First-principles data

O-doped Cu Σ3(111) grain boundary (interstitial site 1, 2-fold supercell) by r2SCAN => per-defect segregation energy -0.56 eV, grain boundary energy -0.78 J/m², excess volume 0.665 Å, resistance-area product 1.233 fΩ m²
a Σ3(111) grain boundary in Ir with P for its roomy atom, in a 3-fold cell by LDA (Quantum ESPRESSO, on a learned potential's structure, mesh ang: 48) => per-defect segregation energy -0.2 eV
a Σ9(221) grain boundary in Mo with O in hole 1 by r2SCAN => per-defect segregation energy -2.39 eV, grain boundary energy 0.99 J/m², excess volume 0.448 Å, resistance-area product 1.091 fΩ m²
Σ19(116) grain boundary in Cu with O in hole 2 and C in hole 3 and S for its roomy atom by r2SCAN (VASP, on a learned potential's structure, cutoff ev: 450, mesh ang: 32) => per-defect segregation energy -0.47 eV
Ru (31-40) GB + 2 O (interstitial, sites 1 and 2) by r2SCAN => per-defect segregation energy -1.65 eV, grain boundary energy 0.67 J/m², excess volume 0.661 Å
a Σ5(210) grain boundary in Cu with S in hole 1 by r2SCAN => per-defect segregation energy -1.25 eV, grain boundary energy -0.39 J/m², excess volume 1.35 Å, resistance-area product 0.847 fΩ m²
a Σ5 twist (100) grain boundary in Cu with its roomy atom taken out by r2SCAN (our DFT code, on a learned potential's structure, grain ang: 14, mesh ang: 67, relaxed ang: 9) => per-defect segregation energy -0.702 eV, grain boundary energy 1.065 J/m²
Ru (20-23) grain boundary with C at interstitial site 3 by r2SCAN (our DFT code, on a learned potential's structure, mesh ang: 32) => per-defect segregation energy -0.65 eV
N-doped Co Σ3(111) grain boundary (tight substitutional site, 4-fold cell) by r2SCAN => per-defect segregation energy 0.82 eV, grain boundary energy 0.76 J/m², excess volume 0.537 Å, resistance-area product 0.9 fΩ m²
Σ3(112) Ir grain boundary co-doped with P and C at interstitial positions 2 and 3 respectively by r2SCAN => per-defect segregation energy -1.51 eV, excess volume 1.16 Å
a Σ27(552) grain boundary in Mo, second form, with its roomy atom taken out by PET-MAD (a learned potential) => per-defect segregation energy -0.0808 eV, grain boundary energy 3.216 J/m², excess volume 0.652 Å
a Σ3(112) grain boundary in W with N in hole 1 by r2SCAN => per-defect segregation energy -2.01 eV, grain boundary energy -1.78 J/m², excess volume 0.490 Å, resistance-area product 1.358 fΩ m²
Σ3(111) grain boundary in W (structure 2) with a vacancy at the compressed site by r2SCAN (our DFT code, on a learned potential's structure, coarse mesh) => per-defect segregation energy -4.28 eV
C- and S-decorated Σ5(310) CSL boundary in Cu (configuration 2, C in interstitial position 2, S on the compressed host site) by r2SCAN => per-defect segregation energy -0.61 eV, grain boundary energy 0.3 J/m², excess volume 1.42 Å, resistance-area product 1.180 fΩ m²
Σ5 (210) CSL boundary in Ir with Cl-for-Ir substitution at the large-volume site by HSE06 (our DFT code, on a learned potential's structure, mesh ang: 24) => per-defect segregation energy -2.42 eV
Mo Σ11(113) grain boundary with C at interstitial site 2 by r2SCAN (VASP, on a learned potential's structure, cutoff ev: 450, mesh ang: 32, semicore: True) => per-defect segregation energy -1.98 eV, grain boundary energy 1.09 J/m²